First-principles data

compound	space group	case	functional	remark	result
cubic In2O3	-	(V_In + V_O) complex, charge 0, spin 1/2, on the In site with 6 O at a mean 2.19 Å, about C1 symmetry, nucleus: In with 6 O at 2.09 to 2.22 Å, 2.17 Å from the atom with the most spin	PBEsol on HSE06 geometries	this charge is never the stable one	quadrupole coupling eQVzz/h of ¹¹⁵In -137 MHz; net spin on the atom (in its Voronoi cell) -0.007 electrons
monoclinic InGaZnO4	P2/m	(F_i + F_i) complex, Ga and Zn ordered in rows, charge -1, spin 1/2, about Cs symmetry, nucleus: In with 6 O at 2.14 to 2.24 Å, 3.12 Å from the atom with the most spin	r2SCAN on HSE06 geometries	this charge is never the stable one; the sign means little, as η is near 1	quadrupole coupling eQVzz/h of ¹¹⁵In 161 MHz